Calculated properties

magnesium oxide (Fm-3m), F_O-V_Mg complex, charge -1, atom: F with 5 Mg at 2.06 to 2.18 Å, part of the defect
functional: HSE06 ΔSCF on r²SCAN geometries
remark: such values missed their lab check, which had only other elements
F 1s core-level binding energy shift relative to substitutional F on the O site in charge state +1: -1.24 eV

amorphous gallium-zinc oxide (1:2 Ga:Zn), O atom (bonded to 2 Ga and 2 Zn; 2.96 Å from the defect) at an O vacancy holding one H (charge +1; as H on metal; the missing O was bonded to 2 Ga and 2 Zn; nearest metals Ga at 1.7 Å, Zn at 2.5 Å, Zn at 2.7 Å, Zn at 3.4 Å and Ga at 3.6 Å)
functional: DFT (r2SCAN)
remark: not checked against measurements; a learned potential made the glass; includes a lasting rearrangement of the glass; without the cell's charged background, about 0.2 eV higher per unit of positive charge; with the core hole its sign may differ
initial-state oxygen 1s core-electron binding energy minus its mean value in the film without defects: 0.75 eV
initial-state contribution to the O 1s binding energy shift, referenced to the same atom with no defect present: -0.12 eV

bare C54 TiSi2(001) surface, reaction MoCp2H2 → MoH(C5H5)2* + H* (MoCp2H2 = bis(cyclopentadienyl)dihydridomolybdenum), in-plane cell area 1.57 nm²
functional: RPBE//r²SCAN+rVV10
remark: r2SCAN+rVV10 missed its lab check on barriers; a higher saddle may lie on the way; the adsorbed molecule has a nearly broken bond; the slab has a lower form
ΔE‡ (from the adsorbed state): 0.34 eV

α-gallium nitride, Fe_Ga-V_N complex, charge +3, spin 5/2, about C3v symmetry, nucleus: Ga with 4 N at 1.93 to 1.95 Å, 5.0 Å from the atom with the most spin, mean of 3 alike
functional: hybrid DFT (HSE06)
remark: the isotropic part lacks core polarization
smallest-magnitude principal value of the ⁶⁹Ga hyperfine tensor: 0.23 MHz
middle principal value of A(⁶⁹Ga) by magnitude: 0.30 MHz
⁶⁹Ga A-tensor eigenvalue of largest magnitude: 0.70 MHz

complex of Mg-for-Al and Hf-for-Al substitutions at a (11-20)-plane 180° domain wall in the wurtzite phase of AlN, armchair inversion DW, two-site defect carrying charge 0 at (0.333, 0.667, 0) and (-0.667, -0.333, 0) in the high-symmetry nonpolar cell, 1 per 107 Å² of DW
functional: r²SCAN+rVV10
minimum bond length at Mg in the minimum-energy configuration at the domain wall: 1.99 Å
net atomic charge of Mg from Bader analysis, most stable site at the DW: 1.69 e
minimum bond length at Hf in the minimum-energy configuration at the domain wall: 1.97 Å
net atomic charge of Hf from Bader analysis, most stable site at the DW: 2.33 e
shortest bond distance around Mg in the more stable domain: 1.99 Å
Q_B(Mg), lower-energy domain: 1.69 e

Ni/Si-terminated NiSi(111) with adsorbed CH3Cl
functional: r²SCAN+rVV10//rev-vdW-DF2
remark: the same calculation in rev-vdW-DF2 missed its lab check on binding energies
adsorption free energy in the harmonic approximation at 200 °C and 10 Pa: 0.60 eV
adsorption free energy in the harmonic approximation at 300 °C and 10 Pa: 0.80 eV
adsorption free energy in the harmonic approximation at 400 °C and 10 Pa: 1.00 eV

unsupported (110) nanosheet comprising 8 cationic layers of orthorhombic Pca21-ZrO2, P ∥ c, 3 × (O → 2 F) per face, 37 Å² cell
functional: r²SCAN+rVV10
remark: not checked against measurements; it may have no barrier to the lower form; only metastable
average M–O_3c bond length at the lower-vacuum-level surface: 2.04 Å
mean Bader (AIM) charge per O atom bonded to 3 cations at the face whose vacuum level lies lower: -1.30 e

Si-doped t-ZrO2 (P42/nmc, 6.25% Si on cation sites), ε_xx = ε_yy = +3% referred to the polar phase's (111) plane, this phase's own lowest-energy orientation, one SQS realization, Zr30Si2O64
functional: r²SCAN+rVV10
remark: the tetragonal cell is distorted, and is tetragonal only on average
calculated density: 5.751 g/cm3
effective frequency of the polar lattice vibrations: 273 cm-1

amorphous SiO2 with 4.1 OH per nm², reaction O-H* + MoO2Cl2 → O-MoO2Cl* + HCl at a full inhibitor layer of methanesulfonic acid (bound by MeSO3H + OH* → CH3SO3* + H2O; 3.4 per nm²), less one molecule per cell,, 1.45 nm² cell
functional: r²SCAN+rVV10
remark: not checked against measurements; one patch of a glass that a learned potential made; the slab has a lower form
apparent barrier (transition state vs. separated reactants): 0.23 eV
ΔE‡ (from the adsorbed state): 0.95 eV
ΔE_rxn (separated reactants → adsorbed products): 0.22 eV
reaction energy from the separated reactants to the separated products: -0.06 eV

interstitial H near the interface between nitrided SiO2 and the polar faces of 4H-SiC, nitrided SiO2/4H-SiC(0001) interface 1 (Si face), 3.5 Å into the a-SiO2, bound to 1 O in the +1 charge state and 1 Si in the -1 state
functional: TASK
remark: one site in one model; a metastable level in HSE06; its depth differs with its charge; the same calculation in HSE06 missed its lab check
(+1/0) charge transition level above the VBM of 4H-SiC: 2.38 eV

one B atom filling a single Si vacancy 5.1 Å beneath the Si/Ti-terminated (0001) facet of Ti5Si3
functional: rev-vdW-DF2
h_B above the clean-surface top atomic plane: -5.17 Å
B displacement from the ideal lattice site: 0.10 Å
B–Ti NN distance: 2.40 Å
Bader charge on B: -1.72 e
maximum relaxation distance of any host atom: 0.14 Å

NO adsorbate on a clean InP(110) substrate, intact molecule, surface coverage 0.68 nm^-2
functional: r²SCAN+rVV10
remark: a bond of the surface opens
substrate deformation energy E_def,sub: 2.03 eV
distortion energy of the adsorbate, E_dist,ads: 1.94 eV
interaction energy (E_int) of the distorted fragments, adsorbate and surface: -4.48 eV
adsorption energy contribution from nonlocal vdW correlation: -0.12 eV
ΔZPE of adsorption: 0.05 eV
highest harmonic ν̃ of the adsorbate: 906 cm-1